Calculated properties

Formula; Space group; Case; Functional; Result; expt.
rhombohedral Bi2PoTe2; R-3m; -; rev-vdW-DF2; total magnetic moment per atom 0.00 μB/atom; -
ilmenite AgBiO3; -; (0001)-oriented surface; r2SCAN+rVV10; workfunction 6.33 eV; -
orthorhombic Mg2AsN3; Cmc21; (010)-oriented surface; r2SCAN; surface energy γ 1.51 J m⁻²; -
monoclinic LiBe4In4Al5Si6N20; Pc; -; G0W0 from r2SCAN; offset of the lowest direct bandgap above the fundamental bandgap in one-shot GW before excitonic corrections 0.15 eV; -
rhombohedral La3ScAs4; R-3m; -; r2SCAN+rVV10; formation energy per atom -1.73 eV per atom; -
tetragonal K2Nd2Sb2O; I4/mmm; -; PBEsol; "modulus of rigidity 20 GPa; Young's modulus of elasticity 49 GPa"; -
PbRu2O6; P-31m; -; HSE06; atomic volume 13.6 Å^3/atom; -
rhombohedral Li3SrCuTe3; R3m; (10-17)-oriented surface; r2SCAN+rVV10; surface energy γ 0.40 J m⁻²; -
α-WB; I41/amd; -; r2SCAN; formation energy per atom -0.38 eV per atom; formation enthalpy -71.1 kJ/mol, or -0.368 eV/atom (tetragonal, 298 K)
rhombohedral CuVO3; R3c; -; r2SCAN; atomic volume 9.9 Å^3/atom; -
tetragonal AgMg2AlSe4; I-42m; -; r2SCAN+rVV10; "modulus of rigidity 17 GPa; Young's modulus of elasticity 47 GPa"; -
hexagonal Zr3TaOs3Si2; P-62m; -; r2SCAN; atomic volume 17.0 Å^3/atom; -
orthorhombic SnIrO4; Cmmm; -; r2SCAN+rVV10; atomic volume 11.4 Å^3/atom; -
FeAl2Sb3; P3m1; -; r2SCAN; atomic volume 28.9 Å^3/atom; -
FeGa3O6; P-6m2; -; r2SCAN+rVV10; bulk modulus 212 GPa; -
monoclinic YScMnNiIr; P2/c; -; r2SCAN; formation energy per atom -0.57 eV per atom; -
tetragonal LiTh3SbO5; P4/nmm; -; r2SCAN; atomic volume 16.8 Å^3/atom; -
Be6In5Al7Si6N24; P1; -; r2SCAN; atomic volume 10.2 Å^3/atom; -
K3As; P63/mmc; (10-10) surface; r2SCAN+rVV10; valence band maximum below the vacuum level 2.15 eV; -
triclinic Au2VSb; P-1; -; r2SCAN+rVV10; formation energy per atom -0.08 eV per atom; -
monoclinic Nd2Tb4O8(O2); P21/c; -; r2SCAN; "crystallographic density D_x 7.46 g/cc; E_compound − E_competing phases 36 meV per atom"; -
V2Mn3Ge; Cmmm; -; r2SCAN+DMFT at 600 K with a fixed double counting, paramagnetic; "E_g (DMFT, paramagnetic) 0.0 eV; max. local √⟨m_z²⟩ (DMFT) 2.08 μB; maximum single-axis long-lived local moment of the paramagnetic phase from DMFT 0.70 μB"; -
CrTeBr; I41md; -; r2SCAN+rVV10; "maximum local magnetic moment 3.18 μB; magnetization 0.44 T; min(E_non-FM) − E_FM 9 meV per magnetic atom"; -
LiAlO2; I-42d; -; r2SCANh; calculated bandgap energy 6.86 eV; -
orthorhombic SrMnO2; Cmc21; -; r2SCAN; atomic volume 14.5 Å^3/atom; -
SiO2; P6222; -; r2SCAN, under hydrostatic pressure; bulk modulus under hydrostatic pressure 145 GPa; -
rhombohedral BaAlSn3; R-3m; -; r2SCAN; "crystallographic density D_x 5.24 g/cc; E_compound − E_competing phases 65 meV per atom; cohesive energy per atom 3.43 eV per atom; density of states at the Fermi level 0.11 per eV per atom"; -
orthorhombic BeCN2; Cmc21; -; r2SCAN+rVV10; formation energy per atom -0.65 eV per atom; -
RbCdInBi2; P21/m; (110) surface; r2SCAN+rVV10; surface energy γ 0.38 J m⁻²; -
monoclinic Bi4O5S; Cc; -; r2SCAN+rVV10; formation energy per atom -1.21 eV per atom; -
monoclinic Cu2MnHfS4; Cc; -; r2SCAN+rVV10; total magnetic moment per atom 0.00 μB/atom; -
YNiTiS5; Pnnm; -; r2SCAN+rVV10; formation energy per atom -1.37 eV per atom; -